Computed values

Calculations on trigonal KSrLaBr₆ (P3̄1c) with r2SCAN+rVV10 shifted to the HSE06 gap yield a refractive index at 589 nm (across c) of 1.73 and a refractive index at 589 nm (along c) of 1.71.
Calculations on Sr2LaNpO6 (P21/c) with r2SCAN shifted to the HSE06 gap yield a refractive index at 589 nm (at 58° from c) of 1.95, a refractive index at 589 nm (along b) of 1.97 and a refractive index at 589 nm (at 23° from a) of 1.98.
With r2SCAN+rVV10 shifted to the HSE06 gap, we obtain for Sr3GeO (Pnma) a refractive index at 589 nm (along a) of 3.49, a refractive index at 589 nm (along b) of 3.52 and a refractive index at 589 nm (along c) of 3.55.
Calculations on triclinic C₁₃H₁₈N₄O₂S (P1̄) with r2SCAN+rVV10 shifted to the HSE06 gap yield a refractive index at 589 nm (at 35° from a) of 1.69, a refractive index at 589 nm (at 19° from b) of 1.79 and a refractive index at 589 nm (at 5° from c) of 1.84.
With r2SCAN+rVV10 shifted to the HSE06 gap, we obtain for monoclinic Tl₂SrNb₂O₇ (C2/m) a refractive index at 589 nm (at 37° from a) of 2.32, a refractive index at 589 nm (along b) of 2.38 and a refractive index at 589 nm (at 26° from c) of 2.49.
Calculations on chenite Pb₄Cu(SO₄)₂(OH)₆ with r2SCAN shifted to the HSE06 gap yield a refractive index at 589 nm (at 38° from c) of 1.81, a refractive index at 589 nm (at 46° from b) of 1.83 and a refractive index at 589 nm (at 26° from a) of 1.84.
Calculations on tetragonal NdCuOSe (P4/nmm) with r2SCAN shifted to the HSE06 gap yield a refractive index at 589 nm (across c) of 2.81 and a refractive index at 589 nm (along c) of 2.65.
Calculations on trigonal MgZnMo₂N₄ (P3̄m1) with r2SCAN shifted to the HSE06 gap yield a refractive index at 589 nm (across c) of 3.97 and a refractive index at 589 nm (along c) of 3.07.
With r2SCAN+U shifted to the HSE06 gap, we obtain for Cr-jarosite KCr₃(SO₄)₂(OH)₆ a refractive index at 589 nm (across c) of 1.74 and a refractive index at 589 nm (along c) of 1.71.
Calculations on monoclinic TlBS₃ (P2₁/c) with r2SCAN shifted to the HSE06 gap yield a refractive index at 589 nm (along a) of 2.49, a refractive index at 589 nm (along b) of 2.55 and a refractive index at 589 nm (perpendicular to the ab plane) of 2.68.
Calculations on tetragonal C₂H₃InO₅ (I4̄2d) with r2SCAN+rVV10 shifted to the HSE06 gap yield a refractive index at 589 nm (across c) of 1.62 and a refractive index at 589 nm (along c) of 1.69.
With r2SCAN shifted to the HSE06 gap, we obtain for orthorhombic Mg₃(OH)₂F₄ (Pnnm) a refractive index at 589 nm (along a) of 1.45, a refractive index at 589 nm (along b) of 1.44 and a refractive index at 589 nm (along c) of 1.44.
With r2SCAN shifted to the HSE06 gap, we obtain for trigonal Ba₃MgPu₂O₉ (P3̄m1) a refractive index at 589 nm (across c) of 2.13 and a refractive index at 589 nm (along c) of 2.18.
Calculations on tetragonal MgZnS₂ (P4̄m2) with r2SCAN shifted to the HSE06 gap yield a refractive index at 589 nm (across c) of 2.20 and a refractive index at 589 nm (along c) of 2.18.
Calculations on triclinic C₂₄H₃₀N₄O₆P₂ (P1̄) with r2SCAN+rVV10 shifted to the HSE06 gap yield a refractive index at 589 nm (at 3° from c) of 1.71, a refractive index at 589 nm (at 30° from a) of 1.78 and a refractive index at 589 nm (at 52° from b) of 2.04.
Calculations on CsRb2NpO5 (Immm) with r2SCAN shifted to the HSE06 gap yield a refractive index at 589 nm (along a) of 1.90, a refractive index at 589 nm (along b) of 1.90 and a refractive index at 589 nm (along c) of 1.91.